Q: What does PBEsol at r2SCAN's lattice give for a complex of substitutional phosphorus on the silicon site and substitutional boron on the silicon site (PSi–BSi) in sinoite (Si2N2O) (charge 0, C1 symmetry)?
A: The d(P–O) at the defect is 1.490 Å and the average B–N bond length over 3 bonds to the defect B is 1.491 Å.